DFT results

When the fluorine-on-oxygen substitutional defect in InGaZnO4 (amorphous, low density, 5.53 g/cm³) (fourfold O site in the pristine host, with Ga at 1.83 Å, Zn at 1.98 and 2.49 Å, and In at 2.16 Å) is calculated with hybrid DFT (HSE06) (remark: a learned potential made the glass; not checked against measurements; one site in one model), the Fermi level, counted upwards from the conduction band minimum, at which the ion takes two electrons and parts into a neutral O vacancy and a distant ion (charge +1) is 0.58 eV.